DFT results

According to r2SCAN, CsLi2Sn2Ge2 in R-3m has a magnetic moment per atom of 0.00 μB per atom.